Computed values

crystal & space group & system & method & valence band maximum below the vacuum level [eV] & measured \\
\hline
(1 0 0) SrHN surface & I4mm, no. 107 & 9.4 Å thin film & optB88-vdW & 2.0 & - \\
(1 0 0) InMg$_2$NaSe$_4$ surface & I$\bar{4}$2m, no. 121 & 6.2 Å thin film & DFT-r2SCAN & 5.6 & - \\
(1 1 0) wolframite-type scandium niobate surface & - & 3.7 Å thin film & DFT (LDA) & 7.4 & - \\
(1 1 0) Cu$_3$InO$_2$ surface & Cmce, no. 64 & 11.4 Å thin film & DFT-PBEsol & 4.5 & - \\
(1 1 0) AuKC$_2$ surface & P4/mmm, no. 123 & 12.0 Å thin film & optB88-vdW & 5.2 & - \\
(1 1 0) Zn$_2$HgS$_3$ surface & Cmc2$_1$, no. 36 & 7.6 Å thin film & DFT-r2SCAN & 6.3 & - \\
α-SnO & P4/nmm & sheet, 3 layers & rev-vdW-DF2 & 4.5 & SnO (P4/nmm): ionisation energy 4.65 eV (film, p-type, measured in air, photoelectron spectroscopy in air) \\
Na2ThF6 & P-31m & (11-20) surface, 11.3 Å film & r2SCAN-L & 7.8 & - \\
(0 1 0) TiCs$_2$F$_4$Cl$_2$ surface & C2/m, no. 12 & 6.9 Å thin film & DFT-r2SCAN & 7.3 & - \\
(11$\bar{2}$0) PdY$_2$As$_2$ surface & P6$_3$mc, no. 186 & 8.5 Å thin film & DFT-r2SCAN & 3.8 & - \\
(0 0 1) HfCu$_2$BaSe$_4$ surface & I222, no. 23 & 8.5 Å thin film & DFT-r2SCAN & 5.4 & - \\
(11$\bar{2}$0) ErKTe$_2$ surface & R$\bar{3}$m, no. 166 & 4.4 Å thin film & DFT-HSE06 & 5.5 & - \\